Calculated properties

## gaseous Al(SiH3)2, name: bis(silyl)aluminium
CCSD(T)//ωB97X-D3(BJ) results
remark: not checked against measurements; spin-contaminated
E(neutral) − E(anion) with both at the neutral equilibrium geometry: 1.29 eV

## the reaction Al(CH3CH(CH2)CH3)* + H* → Al* + CH3CH(CH3)CH3* on Al-terminated θ-CuAl2(001)
RPBE//rev-vdW-DF2 results
remark: this method puts whole depositions too far uphill
ΔE of reaction with adsorbates at infinite separation: -0.58 eV

## N on O's site in amorphous InGaZnO4 of low density (4.75 g/cm³), at an O site originally bonded to Ga at 1.86 Å, Ga at 1.89 Å, In at 2.23 Å
DFT (r2SCAN) results
remark: a learned potential made the glass; not checked against measurements, and a related check on crystals missed; the RPA puts such levels lower in energy; one site in one model; includes a lasting rearrangement of the glass
(-1/+1) defect level below the bottom of the conduction band: 0.80 eV

## diamond cubic Si [Fd-3m], interstitial Ta, charge 0, spin 1/2, about C3v symmetry, nucleus: Ta with 10 Si at 2.45 to 2.81 Å, part of the defect and with the most spin
hybrid DFT (HSE06) results
remark: transition-metal guests' couplings missed their lab check; sensitive to the k-mesh; much of the isotropic part may be the PAW potential's error; the PAW potential made test molecules' isotropic parts too large; rough, as it's sensitive to the k-mesh; the orbital term is left out, and may be large; the isotropic part lacks core polarization; in a test radical the isotropic part was over 25% off the all-electron value
smallest-magnitude principal value of the ¹⁸¹Ta hyperfine coupling tensor: -37.8 MHz
intermediate-magnitude principal value of the ¹⁸¹Ta hyperfine coupling tensor: -91.1 MHz
largest-magnitude principal value of A(¹⁸¹Ta): -91.1 MHz

## aluminum nitride [No. 216], (111) CTB, a rotation twin
DFT (r2SCAN) results
remark: not checked against measurements
planar fault energy: -83.7 mJ/m²
unrelaxed fault energy: -80.2 mJ/m²

## 1/2 Mo2Cl10(s) → MoCl5(g), molecular crystal, space group Pnma, 4 formula units per primitive cell
rev-vdW-DF2 results
remark: this method missed its lab check on differences between like compounds; probably too high, as the crystal has no thermal expansion or disorder; the crystal's vibrations may need more k-points; the crystal's electronic state is unsure
molar entropy of sublimation at T = 298 K and p = 1 bar: 193 J/(mol K)

## gold [No. 225], free-standing [110] NW (diameter 1.52 nm), 30 atoms per repeat
PBEsol on rescaled r²SCAN geometries results
remark: not checked against measurements
formation energy per atom relative to the parent bulk crystal at 0 K: 0.324 eV per atom
energy relative to bulk, normalised to the nominal surface area (T = 0 K): 1.14 J m⁻²

## the reaction 2 CoCp2(g) + 9 AlH3(N(CH3)3)(g) → Co2Al9(s) + 9 N(CH3)3(g) + 10 C2H4(g) + 7/2 H2(g)
r²SCAN+rVV10//rev-vdW-DF2 results
remark: this method missed its lab check, putting depositions too far uphill
ΔEel for the reaction: -4.30 eV
reaction free energy ΔG(T = 200 °C, pi = 1 bar for each gas): -11.05 eV
reaction free energy ΔG(T = 300 °C, pi = 1 bar for each gas): -12.64 eV
reaction free energy ΔG(T = 400 °C, pi = 1 bar for each gas): -14.20 eV

## a free-standing (110) film of 5 cation layers cut from polar orthorhombic (Pmn21) HfO2, indexed on a 3.4 × 5.1 × 3.8 Å cell, with 2 × (O replaced by 2 F) on each face per 47 Å² cell
r²SCAN+rVV10 results
remark: not checked against measurements
cation layer 1 effective coordination number (layers numbered from the surface, mean of top and bottom): 5.9
cation layer 2 effective coordination number (layers numbered from the surface, mean of top and bottom): 6.6
cation layer 3 effective coordination number (layers numbered from the surface, mean of top and bottom): 6.7

## three-pulse thermal ALD process for RuAl with RuCl4 first, Al(CH3)3 second and H2 third on Al-terminated RuAl(100), doses: 10 Pa for 2 s then 100 Pa for 10 s then 100 Pa for 10 s, with 5 s purges
a mean-field microkinetic model on optB88-vdW//rev-vdW-DF2 (worse than guessing on published processes) results
remark: this model missed its lab check; growth from the precursor alone may be false; saturation is unsure, as dense layers rebuild the surface; no growth of RuAl, with solid C favoured; that may be false, as this functional puts deposition too far uphill
net growth per cycle of aluminum at a deposition temperature of 100 °C: 0.00 atoms/nm²
net growth per cycle of ruthenium at a deposition temperature of 100 °C: 0.00 atoms/nm²

## amorphous indium zinc oxide with an atomic In:Zn ratio of 1:3, O atom (bonded to 2 In and 2 Zn; 3.42 Å from the defect) at an O vacancy (charge +2; the missing O was bonded to 2 In and 1 Zn; nearest metals In at 2.3 Å, Zn at 2.3 Å, In at 2.7 Å, Zn at 2.8 Å and Zn at 2.9 Å)
DFT (r2SCAN) results
remark: such values missed their lab check; a learned potential made the glass
C_Q (e²qQ/h) of ¹⁷O: 3.50 MHz
asymmetry parameter η of the electric field gradient tensor: 0.21

## Ge substituting for W in free-standing monolayer 2H-WSe2
hybrid DFT (HSE06) results
remark: such values missed their lab check
(-2/-1) defect level above the top of the valence band: 1.88 eV
(-2/-1) defect level below the bottom of the conduction band: 0.19 eV
defect level ε(-1/-2) with respect to the vacuum level: -3.59 eV

## InMe3 adsorbed on θ-TaN(0001), with a full layer of NH in the places of the next N, coverage 1.12 per nm², intact
r²SCAN+rVV10 results
remark: an idealized termination
adsorbate net charge from Bader analysis: -0.01 e
work function shift upon adsorption: 0.47 eV

## an isolated pair of neutral Al and Pb atoms, lowest electronic state found, head-on collision, by centre-of-mass energy
scalar-relativistic r²SCAN results
remark: not checked against measurements; lacks spin-orbit coupling, which matters here
closest-approach distance at 1 eV: 1.983 angstrom
closest-approach distance at 3 eV: 1.853 angstrom
closest-approach distance at 10 eV: 1.622 angstrom
closest-approach distance at 30 eV: 1.358 angstrom
closest-approach distance at 100 eV: 1.068 angstrom

## ligand-elimination step Ir(CH2CHCHCH2)* + O* → Ir* + CH2CHCHCH2O* on Ir(211)
optB88-vdW//rev-vdW-DF2 results
remark: this method puts whole depositions too far uphill
ΔE of reaction with adsorbates at infinite separation: 0.74 eV

## the gas-phase dissociative ionization e⁻ + CHFBr2 → CFBr2⁺ + H + 2 e⁻
CCSD(T)//ωB97X-D3(BJ) results
thermochemical onset at 0 K: 12.13 eV

## S-site-doped 2H-WS2 (P63/mmc) with an atomic ratio Br/(S + Br) of 1.56% (5.7×10²⁰ cm⁻³), bulk layered crystal, periodic array of neutral dopants, at the undoped r2SCAN+rVV10 lattice
r²SCAN on r²SCAN+rVV10 geometries results
remark: the same calculation in HSE06 missed its lab check
[m_opt(SOC) − m_opt(no SOC)]/m_opt(no SOC) for the rigid-band pristine host with the same number of electrons: 5 %

## an adlayer of CH3 on Al/Sc-terminated Al3Sc(111), 1.16 nm² cell
rev-vdW-DF2 results
φ (coverage 0.9 nm⁻²): 4.29 eV
average Bader charge per adsorbate at a coverage of 0.9 nm⁻²: -0.76 e
φ (coverage 3.4 nm⁻²): 3.88 eV
average Bader charge per adsorbate at a coverage of 3.4 nm⁻²: -0.77 e
φ (coverage 5.2 nm⁻²): 3.71 eV
average Bader charge per adsorbate at a coverage of 5.2 nm⁻²: -0.76 e

## amorphous Ga-Zn oxide (Ga:Zn = 5:1), O atom (bonded to 2 Ga and 1 Zn; 3.87 Å from the defect) at an O vacancy (charge 0; the missing O was bonded to 3 Ga; nearest metals Ga at 1.6 Å, Ga at 1.6 Å, Ga at 2.3 Å, Ga at 3.3 Å and Ga at 3.7 Å)
HSE06 on r²SCAN geometries results
remark: such values missed their lab check; a learned potential made the glass
C_Q (e²qQ/h) of ¹⁷O: 4.37 MHz

## reaction of the HF2⁻ anion with Si(OH)3–OSiH3 (model compound for SiO2) that cleaves the Si–O linkage in water, 2 further explicit waters, etchant at 1 mol/L, an alternative to the lowest path found, associative path
r²SCAN-D4/SMD//B3LYP-D4 results
remark: this method missed its lab check
free energy of activation ΔG_act (25 °C, max. rise from reactants or any prior minimum): 46.7 kJ mol⁻¹

## aluminum-doped tetragonal Hf0.5Zr0.5O2 (space group P42/nmc) with Al on 6.25% of its cation sites and compensating vacancies on 1.56% of its O sites, clamped to the polar phase's (111) plane at -1% biaxial strain, in its own lowest orientation, one quasi-random Hf15Zr15Al2O63 cell
r²SCAN+rVV10 results
remark: the tetragonal cell is distorted, and is tetragonal only on average
V per cation: 33.19 Å3
mean biaxial stress (tension positive): 0.7 GPa

## gaseous InMe3(PMe3), name: trimethyl(trimethylphosphine)indium
binary-encounter-Bethe (BEB) theory on Hartree-Fock orbitals with an ωB97M-V threshold results
remark: not checked against measurements
total ionization cross section at an incident electron energy of 70 eV: 25.9 Å²
total ionization cross section at an incident electron energy of 100 eV: 25.0 Å²
total ionization cross section at an incident electron energy of 200 eV: 19.7 Å²
total ionization cross section at an incident electron energy of 500 eV: 11.6 Å²
total ionization cross section at an incident electron energy of 1000 eV: 7.02 Å²

## rutile zinc difluoride
r²SCAN+rVV10//rev-vdW-DF2 results
remark: not checked against measurements
heat of formation: -2.62 eV per atom
experiment: formation enthalpy = -764.4 kJ/mol (298 K, fluorine bomb calorimetry)

## Li2PdIn [No. 216], r2SCAN structure
r²SCAN + spin-orbit coupling + Boltzmann transport with a constant mean free path results
remark: not checked against measurements
orbital contribution to the transverse MR ratio (3-axis avg., B·λ = 100 T·nm): 0.38 %
orbital contribution to the transverse MR ratio (3-axis avg., B·λ = 1000 T·nm): 18 %
three-axis-averaged longitudinal orbital magnetoresistance at Bλ = 100 T·nm: 0.13 %
three-axis-averaged longitudinal orbital magnetoresistance at Bλ = 1000 T·nm: 6.0 %